Computed values

With r²SCAN, we obtain for SnSiO4 (Cc) a shortest distance from Si to its first shell of neighbours of 1.606 Å and a longest distance from Si to its first shell of neighbours of 1.640 Å.
With rev-vdW-DF2, we obtain for orthorhombic BeCl<sub>2</sub> (#72) (on the lattice of BeBr2) a calculated smallest direct gap of 6.199 eV.
With GGA-PBE, we obtain for Sc4InN5 (I4/mmm) (+1.5% biaxial strain in the (001) plane) a strain normal to the (001) plane of -0.995 %.
With PBE+U, we obtain for orthorhombic VNbO<sub>4</sub> (#65) (spins alternating (110) planes) (remark: doubtful: it includes the strain energy of another functional's geometry) an energy relative to the ferromagnetic start of -19.58 meV per V atom.